When IrRhAl2 (space group P4/mmm) is calculated with r2SCAN+rVV10 (remark: doubtful: it includes the strain energy of another functional's geometry), the formation energy per atom is -1.1 eV atom⁻¹.
When a sheet of δ-GaSe (space group P63mc) (1 layer) is calculated with PBE+D4 (remark: doubtful: it includes the strain energy of another functional's geometry), the formation energy per atom is -0.5 eV atom⁻¹.